Computed values

Crystal; Symmetry; System; Theory; Remark; Principal ¹⁷⁷Hf hyperfine value (smallest in size) [MHz]; Principal ¹⁷⁷Hf hyperfine value (middle in size) [MHz]; Principal ¹⁷⁷Hf hyperfine value (largest in size) [MHz]
ferroelectric orthorhombic HfO2; -; Zr-on-Hf substitution, charge -1, spin 1/2, about C1 symmetry, nucleus: Hf with 7 O at 2.06 to 2.22 Å, 3.51 Å from the atom with the most spin; HSE; "hardly checked against measurements for such a metal; the electron may be partly the host's own; the isotropic part lacks core polarization"; 23.4; 25.2; 25.9
ordered Hf0.5Zr0.5O2; Pc; Co-on-Hf substitution, polar orthorhombic phase, Hf and Zr in alternate (001) planes, charge -2, spin 3/2, about C1 symmetry, nucleus: Hf with 7 O at 2.04 to 2.30 Å, 3.71 Å from the atom with the most spin; HSE; "hardly checked against measurements for such a metal; the isotropic part lacks core polarization"; 0.67; 0.74; 1.03